* tetragonal WRu₂Zn in #123: r²SCAN-L formation energy -0.1 eV per atom
* tetragonal La₄InTe₂S in #139: DFT (PBEsol) formation energy -1.4 eV per atom
* orthorhombic Ge₆S₂SeTe₃ in #47: r2SCAN meta-GGA formation energy 0.0 eV per atom
* AlB2N3 in P-3m1: rev-vdW-DF2 formation energy -0.6 eV per atom
* MnCo3 in P63/mmc: r2SCAN meta-GGA formation energy 0.1 eV per atom
* trigonal TlInBiH in #156: rev-vdW-DF2 formation energy 0.1 eV per atom
* trigonal Nb₃Cr₈Zn in #156: PET-OMat-S (machine-learned potential) formation energy 0.0 eV per atom
* rhombohedral ordered Sn₀.₄Ge₀.₆S₀.₂Se₀.₈ in #160: MACE-MPA-0 (machine-learned potential) formation energy -0.3 eV per atom